Simulation summary

Formula & Symmetry & System & Functional & Remark & Result \\
\hline
TiCuW$_2$ & R3m & in the TiCuAl$_2$ lattice & DFT (PBE) & - & density of electronic states g(E) within roughly 0.2 eV on either side of the Fermi level 1.141 states/eV per atom \\
Pd$_2$Ge & P6$_3$/mmc & - & PW91 & doubtful: the k-mesh, or the interpolation on it, may be too coarse & density of electronic states g(E) within roughly 0.2 eV on either side of the Fermi level 0.517 states/eV per atom \\
ThPt$_2$Ge$_2$ & P4/nmm & - & DFT (PBEsol) & - & density of electronic states g(E) within roughly 0.2 eV on either side of the Fermi level 0.393 states/eV per atom \\
PtCu$_2$ & P$\bar{3}$m1 & +0.5% isotropic strain within the (0001) plane & DFT (PBE) & - & density of electronic states g(E) within roughly 0.2 eV on either side of the Fermi level 0.376 states/eV per atom; mean Fermi velocity ⟨v$_F$⟩ 8.000 10⁵ m/s; E(ε) − E(0) 0.694 meV/atom; mean in-plane stress (negative in compression) 1.658 GPa \\